First-principles data

We ran DFT-r2SCAN on ordered CuSe₀.₅S₀.₅ in P-4m2 and found that its magnetization M is 0.00 Bohr magnetons per atom.